Simulation summary

formula  symmetry  case  theory  remark  result
NiB  Cmcm  +1.5% shear strain between [010] and [100]  r2SCAN  -  ⟨d_NN⟩ 1.934 angstrom; smallest first-neighbour distance of nickel 2.085 angstrom; longest Ni–X distance (X = first-shell neighbor) 2.168 angstrom
Ge2N2O  Cmc21  +2% uniaxial strain along [010], other dimensions held  r2SCAN  -  ⟨d_NN⟩ 1.785 angstrom; smallest first-neighbour distance of nitrogen 1.824 angstrom; longest N–X distance (X = first-shell neighbor) 1.840 angstrom
Bi₂Se₃  #11  -4.5% biaxial strain in the (100) plane, other dimensions held  r2SCAN  -  ⟨d_NN⟩ 2.828 angstrom; smallest first-neighbour distance of bismuth 2.797 angstrom; longest Bi–X distance (X = first-shell neighbor) 3.028 angstrom
KNaZn2As2  P-3m1  on the lattice of KNaZn2P2  r2SCAN  -  ⟨d_NN⟩ 2.641 angstrom; average distance from the As site to its 3 nearest neighbors 2.329 angstrom
AlGaScN₃  #44  -3% biaxial strain in the (001) plane, other dimensions held  r2SCAN  -  ⟨d_NN⟩ 2.030 angstrom; smallest first-neighbour distance of nitrogen 1.993 angstrom; longest N–X distance (X = first-shell neighbor) 2.172 angstrom
CrRu2Ga  Fm-3m  on the lattice of CrMn2Ga  r2SCAN  doubtful  ⟨d_NN⟩ 2.659 angstrom; average distance from the Ru site to its 8 nearest neighbors 2.659 angstrom
CsMgAgS2  Cmme  +3% biaxial strain in the (010) plane, other dimensions held  HSE06  -  ⟨d_NN⟩ 2.659 angstrom; smallest first-neighbour distance of sulfur 2.388 angstrom; longest S–X distance (X = first-shell neighbor) 2.486 angstrom
Cu₂YMg₂  #139  on the lattice of Mg2YPd2  r2SCAN  -  ⟨d_NN⟩ 2.688 angstrom; average distance from the Cu site to its 5 nearest neighbors 2.688 angstrom
Ti₃N₂  #166  on the lattice of Hf3N2  r2SCAN  -  ⟨d_NN⟩ 2.146 angstrom; avg. 1NN shell distance (Ti site) 2.193 angstrom
CsY2TlSe4  P-6m2  +1% uniaxial strain along [0001], other dimensions held  r2SCAN  -  ⟨d_NN⟩ 3.040 angstrom; smallest first-neighbour distance of thallium 3.359 angstrom; longest Tl–X distance (X = first-shell neighbor) 3.359 angstrom
SrCaO2  P4/mmm  on the lattice of CaCdO2  HSE06  -  ⟨d_NN⟩ 2.368 angstrom; average distance from the Sr site to its 6 nearest neighbors 2.373 angstrom
Cd2Hg3Zn3Se8  P3m1  on the lattice of Cd2Hg3Zn3S8  r2SCAN  -  ⟨d_NN⟩ 2.434 angstrom; average distance from the Se site to its 4 nearest neighbors 2.481 angstrom